DFT results

We ran r²SCAN+rVV10 on Ba2USbSe6 (space group P2_1/c, #14) and found that its mean Bader effective charge QB of Ba is 1.49 e, its mean Bader effective charge QB of U is 1.94 e, its mean Bader effective charge QB of Sb is 1.14 e and its mean Bader effective charge QB of Se is -1.01 e.
When La3CmO7 (space group Cmcm, #63) is calculated with r2SCAN, the mean Bader effective charge QB of La is 2.15 e, the ⟨q_Bader⟩(Cm) is 2.36 e and the mean Bader effective charge QB of O is -1.26 e.
When FePtCu (space group P2_1/m, #11) is calculated with r2SCAN, the mean Bader effective charge QB of Fe is 0.70 e, the mean Bader effective charge QB of Pt is -0.83 e and the mean Bader effective charge QB of Cu is 0.13 e.
When K2MgPuSe4 (space group P2/m) is calculated with r²SCAN+rVV10, the mean Bader effective charge QB of K is 0.79 e, the mean Bader effective charge QB of Mg is 1.69 e, the mean Bader effective charge QB of Pu is 1.85 e and the mean Bader effective charge QB of Se is -1.28 e.
When Mg2CuAgBi2 (space group Pm, #6) is calculated with r2SCAN, the mean Bader effective charge QB of Mg is 1.56 e, the mean Bader effective charge QB of Cu is -0.70 e, the mean Bader effective charge QB of Ag is -0.94 e and the mean Bader effective charge QB of Bi is -0.74 e.
We ran r2SCAN on Sc3Ir5Si2 (space group P4/mbm, #127) and found that its mean Bader effective charge QB of Sc is 1.69 e, its mean Bader effective charge QB of Ir is -1.55 e and its mean Bader effective charge QB of Si is 1.35 e.
We ran r2SCAN on La2Ge3Si (space group Imm2) and found that its mean Bader effective charge QB of La is 1.48 e, its mean Bader effective charge QB of Ge is -0.79 e and its mean Bader effective charge QB of Si is -0.59 e.
We ran r2SCAN on CrRu3P2 (space group Pmc2_1, #26) and found that its mean Bader effective charge QB of Cr is 1.03 e, its mean Bader effective charge QB of Ru is -0.07 e and its mean Bader effective charge QB of P is -0.41 e.
We ran r²SCAN+U on KCu3P3O8F6 (space group C2/c, #15) and found that its mean Bader effective charge QB of K is 0.92 e, its mean Bader effective charge QB of Cu is 1.40 e, its mean Bader effective charge QB of P is 3.90 e, its mean Bader effective charge QB of O is -1.49 e and its mean Bader effective charge QB of F is -0.81 e.
When FeP3O11 (space group C2/c, #15) is calculated with r²SCAN+U, the mean Bader effective charge QB of Fe is 2.11 e, the mean Bader effective charge QB of P is 3.86 e and the mean Bader effective charge QB of O is -1.24 e.
We ran r2SCAN on Ti8FeSi2 (space group Immm, #71) and found that its mean Bader effective charge QB of Ti is 0.83 e, its mean Bader effective charge QB of Fe is -2.36 e and its mean Bader effective charge QB of Si is -2.15 e.
We ran r2SCAN on Mg2TiPd3 (space group Cmmm, #65) and found that its mean Bader effective charge QB of Mg is 1.58 e, its mean Bader effective charge QB of Ti is 1.52 e and its mean Bader effective charge QB of Pd is -1.56 e.
When FeNi (space group C2/m, #12) is calculated with r2SCAN, the mean Bader effective charge QB of Fe is 0.29 e and the mean Bader effective charge QB of Ni is -0.29 e.
When Y6As3P2Se (space group C2/m) is calculated with r2SCAN, the mean Bader effective charge QB of Y is 1.83 e, the mean Bader effective charge QB of As is -1.86 e, the mean Bader effective charge QB of P is -1.94 e and the mean Bader effective charge QB of Se is -1.49 e.
When Ag3SnTe3 (space group R-3, #148) is calculated with r²SCAN+rVV10, the mean Bader effective charge QB of Ag is 0.14 e, the mean Bader effective charge QB of Sn is 0.79 e and the mean Bader effective charge QB of Te is -0.40 e.
We ran r2SCAN on BaPd3Ge (space group Imma, #74) and found that its mean Bader effective charge QB of Ba is 1.34 e, its mean Bader effective charge QB of Pd is -0.49 e and its mean Bader effective charge QB of Ge is 0.12 e.
We ran r2SCAN on BaCaGa2 (space group Cmcm, #63) and found that its mean Bader effective charge QB of Ba is 1.05 e, its mean Bader effective charge QB of Ca is 0.72 e and its mean Bader effective charge QB of Ga is -0.88 e.
We ran r2SCAN on AgInMoO5 (space group C2/c, #15) and found that its mean Bader effective charge QB of Ag is 0.72 e, its mean Bader effective charge QB of In is 2.02 e, its mean Bader effective charge QB of Mo is 2.71 e and its mean Bader effective charge QB of O is -1.09 e.
We ran r²SCAN+rVV10 on Nb4SiTe4 (space group Pbam, #55) and found that its mean Bader effective charge QB of Nb is 0.99 e, its mean Bader effective charge QB of Si is -1.12 e and its mean Bader effective charge QB of Te is -0.71 e.
When Ta2CSb2 (space group R-3m, #166) is calculated with r²SCAN+rVV10, the mean Bader effective charge QB of Ta is 1.40 e, the mean Bader effective charge QB of C is -2.04 e and the mean Bader effective charge QB of Sb is -0.38 e.
We ran r2SCAN on Zr2NiIr (space group P2_1/m, #11) and found that its mean Bader effective charge QB of Zr is 1.59 e, its mean Bader effective charge QB of Ni is -1.09 e and its mean Bader effective charge QB of Ir is -2.09 e.
We ran r2SCAN on Ca2CoRhN2 (space group Pmmm, #47) and found that its mean Bader effective charge QB of Ca is 1.44 e, its mean Bader effective charge QB of Co is 0.25 e, its mean Bader effective charge QB of Rh is -0.18 e and its mean Bader effective charge QB of N is -1.48 e.
We ran r2SCAN on Zn3Ga (space group Pm-3m, #221) and found that its mean Bader effective charge QB of Zn is 0.04 e and its mean Bader effective charge QB of Ga is -0.12 e.
We ran r2SCAN on Pd8Zn2P (space group P4/mmm) and found that its mean Bader effective charge QB of Pd is -0.16 e, its mean Bader effective charge QB of Zn is 0.58 e and its mean Bader effective charge QB of P is 0.10 e.